{"formula": "(110) α-potassium erbium double tungstate surface", "case": "terminated by O over 2 O, from the bulk band edges", "xc": "r2SCAN", "remark": "4f levels left out", "ionization potential [eV]": 7.32}
{"formula": "Hg₃TeS₂", "sg": "Cc", "case": "sulfur vacancy, Wyckoff 4a (0.39, 0.26, 0.64), at the chemical potential limit that most favors the defect", "xc": "r²SCAN+rVV10 with HSE06 band edges", "remark": "further charges may be stable", "formation energy with Fermi level in mid gap [eV]": 0.08}
{"formula": "YZnAsO", "sg": "P4/nmm", "case": "carbon atom occupying an arsenic lattice site, defect formation energy minimized over growth conditions", "xc": "r²SCAN with HSE06 band edges", "formation energy with Fermi level at valence band top (charge 0) [eV]": 3.48, "formation energy with Fermi level at valence band top (charge -1) [eV]": 3.48}
{"formula": "CaGa₄O₇", "sg": "C2/c", "xc": "r2SCAN", "nearest neighbours (Ga–O) [Å]": 1.80, "nearest neighbours (Ca–O) [Å]": 2.31}
{"formula": "Ba₂CaUO₆", "sg": "C2/m", "case": "fluorine atom occupying an oxygen lattice site, 4i site at (0.27, 0, 0.19)", "xc": "r²SCAN with HSE06 band edges", "emission width at 300 K (hole capture at charge 0) [eV]": 0.63}
{"formula": "calcium tetrafluoroborate", "sg": "R3̄", "xc": "r²SCAN+rVV10", "theoretical least direct gap [eV]": 9.40}
{"formula": "AgCuIn2S4", "sg": "I-42m", "case": "self-trapped hole", "xc": "r2SCAN", "remark": "no self-trapped carrier was found", "trapping energy [eV]": 0.00}
{"formula": "CmSi2", "sg": "I41/amd", "case": "(101) surface, ending in Cm over Si", "xc": "r2SCAN", "work function [eV]": 2.73}
{"formula": "(011̄2) α-aluminium oxide surface", "case": "terminated by O over Al, from the bulk band edges", "lab value": "Al2O3 (amorphous): electron affinity = 3 eV", "xc": "HSE06", "electron affinity [eV]": -0.10}
{"formula": "2H-gallium antimonide", "case": "native gallium interstitial, defect formation energy minimized over growth conditions", "xc": "r²SCAN+rVV10 with HSE06 band edges", "remark": "further charges may be stable", "formation energy with Fermi level at valence band top (charge +1) [eV]": 1.16, "formation energy with Fermi level at valence band top (charge 0) [eV]": 1.89}
{"formula": "Dy₂OS₂", "sg": "P2₁/c", "case": "sulfur vacancy, site 4e, (x, y, z) = (0.42, 0.22, 0.47), μ limit with the lowest defect E_form", "xc": "r²SCAN with HSE06 band edges", "remark": "further charges may be stable", "formation energy with Fermi level in mid gap [eV]": 0.77}
{"formula": "NaYRuH6", "sg": "F-43m", "case": "Zr on Y's site", "xc": "r²SCAN with HSE06 band edges", "zero phonon line (hole capture at charge 0) [eV]": 3.61, "relaxation energy (hole capture at charge 0) [eV]": 0.34, "mean phonon energy (hole capture at charge 0) [meV]": 88, "lower bound on the Huang Rhys factor (hole capture at charge 0)": 3.8, "classical barrier to nonradiative capture (hole capture at charge 0) [eV]": 7.96, "emission peak if radiative (hole capture at charge 0) [eV]": 3.28}
{"formula": "(111) Th6Mn23-type Zr₆Fe₂₃ surface", "case": "terminated by Fe over 3 Fe and, on the other side, terminated by 3 Fe over 3 Zr", "xc": "r2SCAN", "mean surface energy [J/m²]": 2.34, "mean tensile surface stress averaged over directions [N/m]": 2.0}
{"formula": "ScPu2Br6", "sg": "C2/m", "xc": "r²SCAN+rVV10", "layer ionisation energy [eV]": 4.09, "layer electron affinity [eV]": 3.98, "layer net moment [μB per formula unit]": 13, "layer thickness between outermost nuclei [Å]": 4.18, "layer spacing in the crystal [Å]": 6.83, "shortest contact between layers [Å]": 3.78}
{"formula": "Ca4Mn2O7", "sg": "Cmce", "case": "(100) surface, ending in 2 O over 2 Ca", "xc": "r²SCAN+U", "moment within spheres of topmost atoms (Mn) [μB]": 3.09}
{"formula": "(001) dicopper oxide surface", "sg": "I4₁/amd", "case": "terminated by Cu over O, from the bulk band edges", "lab value": "Cu2O (Pn-3m): ionisation energy = 5.4 eV", "xc": "HSE06", "ionization potential [eV]": 5.65}